Computed values

r²SCAN+rVV10 predicts that MoTe<sub>4</sub>W (Pmmn) has an exfoliation energy (E<sub>exf</sub>) of 23.3 meV/Å^2, an isolated-layer ionization energy IE (work function if metallic) of 4.98 eV, a net magnetic moment per unit area of a freestanding monolayer of 0 μB per nm², a calculated difference between the minimum direct gap and the fundamental band gap of the freestanding monolayer of 0.00 eV and a calculated E<sub>g</sub>(monolayer) − E<sub>g</sub>(bulk) of 0.23 eV.
r²SCAN+rVV10 predicts that the (103) surface plane of As<sub>4</sub>Ge<sub>2</sub>PtSn (I-42m) has an E<sub>surf</sub> of 0.5 J/m².
r2SCAN predicts that Bi<sub>16</sub>NiO<sub>56</sub>PtTi<sub>14</sub> (C2) has a maximum on-site magnetic moment of 0.89 μ_B and a net magnetization of 0.02 T.
r²SCAN+rVV10 predicts that Au2TeBr6 (R-3) has a ΔE<sub>f</sub> of -0.2 eV per atom.
r2SCAN predicts that PaFe3 (P63/mmc) has a crystallographic density D<sub>x</sub> of 11.15 g/cm3, a formation energy ΔE<sub>cp</sub> relative to the most competing phases of 189 meV/atom, a cohesive energy of the solid of 4.92 eV per atom and an electronic DOS g(E<sub>F</sub>) of 0.86 per eV per atom.
r2SCAN gives B<sub>9</sub>Mn<sub>8</sub>Si<sub>2</sub>V (Cmcm) a ΔE<sub>f</sub> of -0.5 eV per atom.
r²SCAN+rVV10 gives the (001) surface plane of Cs<sub>2</sub>F<sub>5</sub>OSb (Cm) an E<sub>surf</sub> of 0.2 J/m².
r2SCAN predicts that SiP2O7 (P63/m) has a ΔE<sub>f</sub> of -2.5 eV per atom.
HSE06 gives Mg<sub>7</sub>Mo<sub>12</sub>O<sub>32</sub>Rb<sub>2</sub> (P3m1) a calculated band-gap energy of 0.0 eV.
r2SCAN predicts that Ge<sub>15</sub>STa<sub>48</sub> (P1) has a net magnetization of 0.0 μ_B/atom.
r2SCAN predicts that the (001) surface plane of HfIn<sub>2</sub>Ru<sub>2</sub> (I4/mmm) (slab: large) has a CO adsorption energy (r2SCAN) of -0.19 eV.
r²SCAN+rVV10 gives As<sub>24</sub>La<sub>29</sub>Se<sub>3</sub>Te<sub>4</sub> (C2/m) a crystallographic density D<sub>x</sub> of 5.87 g/cm3, a formation energy ΔE<sub>cp</sub> relative to the most competing phases of 34 meV/atom, a cohesive energy of the solid of 5.43 eV per atom and an electronic DOS g(E<sub>F</sub>) of 0.08 per eV per atom.
r2SCAN predicts that the (11-20) surface of 4H-SrMnO3 (P63/mmc) has an E<sub>surf</sub> of 1.3 J/m².
r2SCAN predicts that AlC<sub>3</sub>Ti<sub>4</sub> (P6<sub>3</sub>/mmc) has a shear modulus μ of 150 GPa and an elastic modulus (E) of 353 GPa.
r2SCAN gives the (001) surface of MoSn15Ge16Si32 (P-4) (remark: may be polar) an E<sub>surf</sub> of 1.0 J/m².
r²SCAN+U predicts that O<sub>7</sub>V<sub>3</sub> (Pbca) has a compression modulus of 60 GPa.
r2SCAN gives the (0001) surface plane of S<sub>6</sub>Sc<sub>5</sub>Tl (P-3m1) an E<sub>surf</sub> of 0.2 J/m².
r2SCAN gives YAl(BO3)2 (Ibam) a net magnetization of 0.0 μ_B/atom.
HSE06 gives Ge<sub>2</sub>MnO<sub>6</sub> (P4<sub>2</sub>/mnm) a Heyd–Scuseria–Ernzerhof (HSE06) bulk modulus B of 257 GPa, a G<sub>HSE06</sub> of 151 GPa and a HSE06 Young's modulus of 378 GPa.
r2SCAN predicts that Gd<sub>2</sub>O<sub>24</sub>Sr<sub>21</sub> (P2/m) has a calculated band-gap energy of 3.5 eV.
HSE06 gives GaPo<sub>2</sub>Rb (C2/c) an atomic volume of 42 Å^3/atom.
HSE06 gives AgNb<sub>3</sub>O<sub>28</sub>ReY<sub>11</sub> (P1) a calculated band gap with SOC of 1.83 eV, a crystallographic density D<sub>x</sub> of 5.66 g/cm3 and a formation energy ΔE<sub>cp</sub> relative to the most competing phases of 37 meV/atom.
r²SCAN+rVV10 predicts that AgCu<sub>2</sub>S<sub>4</sub>Sb (I-42m) has an atomic volume of 21 Å^3/atom.
r2SCAN predicts that Co<sub>4</sub>Cr<sub>4</sub>GaO<sub>16</sub>Sc<sub>3</sub> (P2) has a shear modulus μ of 74 GPa and an elastic modulus (E) of 197 GPa.
the study of doping limits (r²SCAN+rVV10, against HSE06's band edges) gives AsGa<sub>4</sub>Sb<sub>3</sub> (I-42m) an n-type doping limit below the CBM of -0.25 eV and a p-type Fermi-level pinning energy above the valence-band maximum of -0.84 eV.
r2SCAN gives the (2-1-12) surface plane of Hf<sub>3</sub>NSi<sub>3</sub>TaW (P-31m) an E<sub>surf</sub> of 2.2 J/m².
r2SCAN gives the (0001) surface of AlNbO3 (P-6m2) an ionization potential of 4.9 eV.
r²SCANh gives GePt<sub>35</sub>S<sub>36</sub> (Pmm2) an atomic volume of 19 Å^3/atom.
r²SCAN+rVV10 gives CsGd2AlTa2O10 (P21/c) a net magnetization of 0.0 μ_B/atom.
r²SCAN+rVV10 predicts that KNa<sub>2</sub>Te (R3m) has a shear modulus μ of 5 GPa and an elastic modulus (E) of 13 GPa.
r2SCAN gives InNa<sub>5</sub>O<sub>4</sub> (Pmmn) a self-trapping energy for holes of 0.53 eV and an ε<sub>STH</sub> − ε<sub>VBM</sub> of 1.45 eV.
r²SCAN+U gives FeO<sub>16</sub>Sn<sub>3</sub>Ti<sub>4</sub> (C2/m) (element: O) a surface oxygen vacancy formation energy of -0.30 eV.